First-principles data

Crystal, Symmetry, Functional, Remark, Result
TiNi8Ga3, "Immm, orthorhombic", r²SCAN, -, volume 11.5 Å³ per atom
AlOF, "Cmmm, orthorhombic", r²SCAN, -, shear modulus 111 GPa; Young's modulus 272 GPa
NdIrTe, "F-43m, cubic", r2SCAN+rVV10, 4f moments left out, net magnetic moment 0.00 μB per atom
beta-PbTeO3, -, a fit to the RPA's screening (on r2SCAN's bands), -, inverse range of the screening 1.27 Å⁻¹